Computed values

CoFePtNi9 (P4mm) by MACE-MPA-0 (machine-learned potential) => formation energy from the elements 0.0 eV per atom
BaHgOSe (Pm) by r2SCAN (remark: doubtful: it includes the strain energy of another functional's geometry) => formation energy from the elements -1.4 eV per atom
ErYZnCd (F-43m) by PBEsol => formation energy from the elements -0.4 eV per atom
NbRuCo3Cu3 (P-4m2) by SevenNet-l3i5 (machine-learned potential) => formation energy from the elements 0.1 eV per atom
In3GaSb4 (Amm2) by PET-OMat-S (machine-learned potential) => formation energy from the elements -0.1 eV per atom
PbGeSb2TeSe4 (Cm) by r2SCAN => formation energy from the elements -0.3 eV per atom
AuLi3 (Fm-3m) by PET-OMAD-S (machine-learned potential) => formation energy from the elements -0.4 eV per atom
Ti3AlO6 (R3) by PBE (remark: doubtful: it includes the strain energy of another functional's geometry) => formation energy from the elements -3.0 eV per atom
VPS4, sheet by LDA => formation energy from the elements -0.6 eV per atom
Pb2CoGe2O7 (P-42_1m) by PBE+U => formation energy from the elements -1.8 eV per atom
Mo4S5Se3 (Pm), Pm order with 50% unlike pairs by r2SCAN+rVV10 (remark: doubtful: it includes the strain energy of another functional's geometry) => formation energy from the elements -0.9 eV per atom
InGaAl2O6 (Cm) by r2SCAN+rVV10 (remark: doubtful: it includes the strain energy of another functional's geometry) => formation energy from the elements -2.6 eV per atom